Calculated properties

Formula  Symmetry  Case  Method  Result
Se8Sn2TaZr  P2/m, No. 10  sheet, layer count 1  rVV10  work function Φ 5.62 eV
C2Ga2TaTi3  P3m1, No. 156  -  DFT-PBEsol  density of electronic states g(E) within roughly 0.2 eV on either side of the Fermi level 0.374 states/eV per atom; arithmetic mean of the Voigt and Reuss shear moduli 119.5 GPa; E_VRH 289.2 GPa; elastic stiffness c11 332.9 GPa; elastic stiffness c12 82.69 GPa; elastic stiffness c13 95.98 GPa